DFT results

compound & symmetry & system & functional & remark & result & experiment \\
\hline
InHf2C MAX phase & - & +2.4% [1-100] uniaxial strain & LDA & - & mean density of states in a window of roughly ±0.2 eV centred on EF 0.253 states/eV per atom & - \\
CoNiO2 & R-3m & +1.5% uniaxial strain along [0001] & PBEsol & - & mean density of states in a window of roughly ±0.2 eV centred on EF 0.561 states/eV per atom; Fermi velocity averaged over the Fermi surface 1.551 10⁵ m/s; electron spin polarization in an energy window around EF -98.60 %; largest local magnetic moment (spin contribution) 2.299 μ_B; E_strain 0.804 meV atom⁻¹; uniaxial normal stress (compression negative) 2.411 GPa & - \\
Al2Y & Fd-3m, No. 227 & - & r²SCAN & - & mean density of states in a window of roughly ±0.2 eV centred on EF 0.576 states/eV per atom; Voigt–Reuss–Hill shear modulus 66.33 GPa; Hill Young's modulus EH 158.1 GPa; C11 189.4 GPa; C12 33.33 GPa; C44 59.49 GPa & C11 171 GPa \\
CrWTe4 & P-6m2, No. 187 & - & rev-vdW-DF2 & doubtful: the run may have ended in a false, metastable or unconverged electronic or spin state & mean density of states in a window of roughly ±0.2 eV centred on EF 0.409 states/eV per atom; electron spin polarization in an energy window around EF 68.27 %; largest local magnetic moment (spin contribution) 2.291 μ_B & - \\
HfTaNb2N4 & R-3m & - & PBEsol & - & mean density of states in a window of roughly ±0.2 eV centred on EF 0.374 states/eV per atom & - \\
InBiMnTe4 & - & free-standing 2D crystal & RPBE & - & mean density of states in a window of roughly ±0.2 eV centred on EF 0.212 states/eV per atom; electron spin polarization in an energy window around EF 48.85 %; largest local magnetic moment (spin contribution) 4.089 μ_B & - \\
MoZrBa2O6 & Fm-3m, No. 225 & -2.4% [111] uniaxial strain & LDA & - & mean density of states in a window of roughly ±0.2 eV centred on EF 0.373 states/eV per atom; E_strain 5.605 meV atom⁻¹; uniaxial normal stress (compression negative) -5.669 GPa & - \\
HfV2CN2 & P3m1, No. 156 & - & PBE & - & mean density of states in a window of roughly ±0.2 eV centred on EF 0.635 states/eV per atom & - \\
NbTaSe5 & Pm, No. 6 & - & PBE & - & mean density of states in a window of roughly ±0.2 eV centred on EF 0.614 states/eV per atom & - \\
TaSiC2 & P63mc, No. 186 & under biaxial strain of +1.5% in the (0001) plane & PBEsol & - & mean density of states in a window of roughly ±0.2 eV centred on EF 0.344 states/eV per atom; E_strain 6.418 meV atom⁻¹; average in-plane stress (σxx + σyy)/2 (tensile > 0) 6.160 GPa & - \\
InSbO2 & R-3m, No. 166 & in the unit cell of InNbO2 & PBEsol & doubtful & mean density of states in a window of roughly ±0.2 eV centred on EF 0.203 states/eV per atom; Fermi velocity averaged over the Fermi surface 3.919 10⁵ m/s & - \\
AuCuSn2 & Pmma & +1.5% shear strain between [100] and [001] & PBEsol & - & mean density of states in a window of roughly ±0.2 eV centred on EF 0.350 states/eV per atom; E_strain 0.546 meV atom⁻¹; shear component of the stress tensor 0.562 GPa & - \\
RbFePBr & Cc & +2% uniaxial strain along [001] & PBEsol & doubtful & mean density of states in a window of roughly ±0.2 eV centred on EF 0.652 states/eV per atom; E_strain 2.637 meV atom⁻¹; uniaxial normal stress (compression negative) 1.595 GPa & - \\
NiPdSi2 & P4mm, No. 99 & - & PBEsol & - & mean density of states in a window of roughly ±0.2 eV centred on EF 0.284 states/eV per atom; Fermi velocity averaged over the Fermi surface 6.377 10⁵ m/s & - \\
AlMo & P-6m2, No. 187 & - & PBE & - & mean density of states in a window of roughly ±0.2 eV centred on EF 0.636 states/eV per atom; Fermi velocity averaged over the Fermi surface 5.953 10⁵ m/s & - \\
Co2FeMn & P4/mmm, No. 123 & - & PBEsol & - & mean density of states in a window of roughly ±0.2 eV centred on EF 0.525 states/eV per atom; Fermi velocity averaged over the Fermi surface 3.544 10⁵ m/s; electron spin polarization in an energy window around EF 43.91 %; largest local magnetic moment (spin contribution) 2.862 μ_B & - \\
L12 FeNi3 & Pm-3m, No. 221 & - & PBE & - & mean density of states in a window of roughly ±0.2 eV centred on EF 0.733 states/eV per atom; Fermi velocity averaged over the Fermi surface 3.008 10⁵ m/s; electron spin polarization in an energy window around EF -57.79 %; largest local magnetic moment (spin contribution) 2.851 μ_B & ordered moment 2.97 μB (Cu3Au type (L1_2), for Fe, 298 K, neutron diffraction and magnetization) \\
SrCaRu2O6 & I-42m & - & PBE & - & mean density of states in a window of roughly ±0.2 eV centred on EF 0.820 states/eV per atom & - \\
VGeSi & I4mm & - & PBE & - & mean density of states in a window of roughly ±0.2 eV centred on EF 0.435 states/eV per atom; Fermi velocity averaged over the Fermi surface 4.768 10⁵ m/s & - \\
SnHg3Se2Te2 & Pmmm, No. 47 & - & PBE & - & mean density of states in a window of roughly ±0.2 eV centred on EF 0.305 states/eV per atom & - \\
Al3Ga & C2/m, No. 12 & - & revPBE & - & mean density of states in a window of roughly ±0.2 eV centred on EF 0.406 states/eV per atom & - \\
BaNi2As2 & C2/m & - & revTPSS & - & mean density of states in a window of roughly ±0.2 eV centred on EF 0.741 states/eV per atom & - \\
WN & P63mc, No. 186 & - & LDA & - & mean density of states in a window of roughly ±0.2 eV centred on EF 0.668 states/eV per atom; Fermi velocity averaged over the Fermi surface 4.019 10⁵ m/s & - \\
Ni6PtFe & Pmm2, No. 25 & under biaxial strain of -0.5% in the (001) plane & PBEsol & - & mean density of states in a window of roughly ±0.2 eV centred on EF 1.304 states/eV per atom; electron spin polarization in an energy window around EF -72.45 %; largest local magnetic moment (spin contribution) 2.977 μ_B & - \\